DFT results

With DFT-r2SCAN, we obtain for Mg5S4Te (I-4m2) (biaxial ε∥ = +2%, (001) plane) a strain normal to the (001) plane of -3.184 %.

With DFT-r2SCAN, we obtain for WPd2Ag (P4/mmm) (-0.75% biaxial strain in the (001) plane) a strain normal to the (001) plane of 0.883 %.

With DFT-r2SCAN, we obtain for Ni2CuSn (I4/mmm) (-1% biaxial strain in the (001) plane) a strain normal to the (001) plane of 1.650 %.

Calculations on magnesium mercury zinc selenide (MgHgZn2Se4) (P-4m2) (biaxial ε∥ = -4.5%, (001) plane) with DFT-HSE06 yield a strain normal to the (001) plane of 5.436 %.

With DFT-PBEsol, we obtain for Si3C (P-4m2) (biaxial ε∥ = -0.8%, (001) plane) a strain normal to the (001) plane of 0.688 %.

With DFT-r2SCAN, we obtain for MoSi2-type Au2Al (biaxial ε∥ = -1%, (001) plane) a strain normal to the (001) plane of 1.227 %.

With DFT-r2SCAN, we obtain for cadmium gallium oxide (CdGa2O4) (P-42m) (biaxial ε∥ = +2.4%, (001) plane) a strain normal to the (001) plane of -2.350 %.

Calculations on calcium tin sulfide (CaSnS2) (P4/mmm) (biaxial ε∥ = -3%, (001) plane) with DFT-r2SCAN yield a strain normal to the (001) plane of 0.920 %.

Calculations on Rb4SSe (P4/mmm) (biaxial ε∥ = -0.5%, (001) plane) with DFT-r2SCAN yield a strain normal to the (001) plane of 0.386 %.

With DFT-r2SCAN, we obtain for Ag2HgGeTe4 (I-4) (biaxial ε∥ = +1.5%, (001) plane) a strain normal to the (001) plane of -2.147 %.

Calculations on K2MnCl4Br2 (I4/mmm) (biaxial ε∥ = -1.2%, (001) plane) with DFT-HSE06 yield a strain normal to the (001) plane of 1.095 %.

With DFT-PBEsol, we obtain for anatase (TiO2) (biaxial ε∥ = -1.6%, (001) plane) a strain normal to the (001) plane of 2.635 %.

Calculations on cadmium zinc selenide (CdZnSe2) (P-4m2) (biaxial ε∥ = +2%, (001) plane) with DFT-r2SCAN yield a strain normal to the (001) plane of -2.643 %.

Calculations on intermetallic WZnAl2 (I-4m2) (biaxial ε∥ = +1%, (001) plane) with DFT-r2SCAN yield a strain normal to the (001) plane of -0.478 %.

With DFT-r2SCAN, we obtain for AlB4N5 (I-4m2) (biaxial ε∥ = -2.25%, (001) plane) a strain normal to the (001) plane of 1.065 %.

Calculations on CuGeP2 (I-42d) (biaxial ε∥ = -1%, (001) plane) with DFT-r2SCAN yield a strain normal to the (001) plane of 1.250 %.